Simulation summary

Compound & Case & Functional & Mean length of its Cl-Ti bonds to the surface (before the kick) [Å] & Atoms-in-molecules (AIM) charge on the kicked Cl before the impulse [e] & pre-recoil average Bader net charge of the titanium atoms bonded to it [e] \\
\hline
initially bare TiN(100), then modified (N replaced by 3 Cl: 1.4 per nm²) & recoil ejection of Cl from the surface, Cl atom 0.95 Å below the topmost atom, with 4 Cl-Ti bonds to the surface, recoil along the outward surface normal, 0.71 nm² cell, 0 K & r²SCAN & 2.72 & -0.76 & 1.68 \\